Task: estimate the DFT-r2SCAN result for orthorhombic V₂FeRh₃ (Cmmm).
Answer: ⟨V_Bader⟩(V) 9.6 Å3, ⟨V_Bader⟩(Fe) 11.0 Å3 and ⟨V_Bader⟩(Rh) 16.6 Å3

Task: estimate the DFT-r2SCAN result for SrMg11Ag (C2/m).
Answer: V/N 23.9 Å3/atom

Q: What does r²SCAN+rVV10 give for MnN2Se2 (C2/m)?
A: The theoretical E_CBM − E_VBM in the gapped spin channel is 0.53 eV.

Task: estimate the DFT-r2SCAN result for orthorhombic HfRh₆In₅ (Cmmm).
Answer: 5d orbital population per Hf atom (occupied states) 2.8, E_F-referenced center of mass of the occupied Hf 5d partial DOS -3.38 eV, 4d orbital population per Rh atom (occupied states) 8.5, E_F-referenced center of mass of the occupied Rh 4d partial DOS -2.67 eV, 5s orbital population per In atom (occupied states) 1.0 and E_F-referenced center of mass of the occupied In 5s partial DOS -7.02 eV

Task: estimate the DFT-r2SCAN result for tetragonal SrSc₄Au₅ (P4/mmm).
Answer: DOS at the Fermi level 0.59 per eV per atom

Task: estimate the r²SCAN+rVV10 result for triclinic Na₅P₃O₁₀·6H₂O (P-1).
Answer: compression modulus 38 GPa

Q: What does DFT-r2SCAN give for tetragonal Ba₃Nb₂O₅S₂ (I4/mmm)?
A: The width of the hyperbolic region is 0.61 eV and the mean imaginary dielectric constant ε₂ due to interband transitions at wavelengths of 800 to 2500 nm is 6.5.

Task: estimate the DFT-r2SCAN result for BaPd4Si2 (P42/mnm).
Answer: absolute value of eQV_zz/h at the palladium nucleus 64.3 MHz, max. NQR freq. (Pd) 18.0 MHz, main component V_zz of the EFG tensor at Si 1.68 ×10²¹ V/m² and electric field gradient asymmetry η at the silicon nucleus 0.53

Task: estimate the DFT-r2SCAN result for tetragonal BaPt₂Cd₄ (P4₂/mnm).
Answer: main component V_zz of the EFG tensor at Ba -6.44 ×10²¹ V/m², electric field gradient asymmetry η at the barium nucleus 0.70, absolute value of eQV_zz/h at the barium nucleus 36.7 MHz, max. NQR freq. (Ba) 19.8 MHz, main component V_zz of the EFG tensor at Cd 12.4 ×10²¹ V/m² and electric field gradient asymmetry η at the cadmium nucleus 0.46

Q: What does DFT-HSE06 give for monoclinic Tl₃Ca₂OsO₆ (C2/m)?
A: The theoretical band gap E_g is 1.05 eV.

Q: What does DFT-HSE06 give for monoclinic Tl₂AcBiS₄ (P2/m)?
A: The theoretical lowest direct bandgap is 1.61 eV, the theoretical E_gap with SO coupling is 0.72 eV and the theoretical minimum direct band gap with spin-orbit coupling is 1.01 eV.

Q: What does DFT-r2SCAN give for orthorhombic LaPdCu₂Ga₂ (Cmmm)?
A: The ρλ product along the least favorable axis is 15.9 ×10⁻¹⁶ Ω m².

Q: What does DFT-r2SCAN give for orthorhombic U₂Co₃Si₅ (Ibam)?
A: The magnetic moment is 0.00 Bohr magnetons per atom.

Task: estimate the DFT-HSE06 result for monoclinic KNaPbS₂ (C2/m).
Answer: theoretical lowest direct bandgap 2.50 eV, theoretical E_gap with SO coupling 2.16 eV and theoretical minimum direct band gap with spin-orbit coupling 2.33 eV

Q: What does DFT-r2SCAN give for trigonal Mn₂Fe(CN)₆ (manganese ferrocyanide) (P-31m)?
A: The elastic constant C11 is 96.0 GPa, the elastic constant C12 is 44.4 GPa, the elastic constant C13 is 66.3 GPa, the elastic constant C33 is 123 GPa, the elastic constant C44 is 51.4 GPa and the elastic constant C15 is -11.6 GPa.

Q: What does DFT-r2SCAN give for orthorhombic ZrTaAs (Pnma)?
A: The DOS at the Fermi level is 0.45 per eV per atom.

Q: What does DFT-r2SCAN give for tetragonal Sr₂Rh₃PtGa₄ (P-4m2)?
A: The real part of the dielectric function at 633 nm is -8.2 and the imaginary part of the relative permittivity at 633 nm is 17.

Task: estimate the DFT-HSE06 result for monoclinic Pb₂As₂O₇ (lead pyroarsenate) (C2/m).
Answer: theoretical lowest direct bandgap 3.66 eV, theoretical E_gap with SO coupling 3.38 eV and theoretical minimum direct band gap with spin-orbit coupling 3.44 eV

Task: estimate the r²SCAN+rVV10 result for monoclinic RbTiICl₄ (C2/m).
Answer: theoretical band gap E_g 2.00 eV

Q: What does DFT-r2SCAN give for orthorhombic Sc₆Ir₅Cu (Immm)?
A: The position of the reflectivity dip is 400 nm and the reflectance R(λ_dip) is 30 %.

Task: estimate the DFT-r2SCAN result for CePtSi2 (Cmcm).
Answer: small-sphere absorption in water over the 400–700 nm range 17 μm²/μm³ and small-sphere absorption in water over the 700–1350 nm range 6.3 μm²/μm³

Task: estimate the r²SCAN+rVV10 result for monoclinic TlCdBr₂F (P2₁/m).
Answer: average Bader charge of Tl 0.80 e, average Bader charge of Cd 1.15 e, average Bader charge of Br -0.58 e and average Bader charge of F -0.79 e

Task: estimate the DFT-r2SCAN result for triclinic Mg₃ZnGa (P1).
Answer: plasma frequency ω_p 5.36 eV, Fermi-surface rms average of v_F 7.98 ×10⁵ m/s, λ × ρ_0 14.7 ×10⁻¹⁶ Ω m², min. plasma freq. 4.35 eV, highest plasma frequency ω_p in any direction 6.30 eV and resistivity scaling figure of merit ρλ for the best axis 11.6 ×10⁻¹⁶ Ω m²

Task: estimate the r²SCAN+rVV10 result for orthorhombic Cs₂U₂S₅ (Cmce).
Answer: VB1–VB2 splitting in the spin channel of the VBM 0.05 eV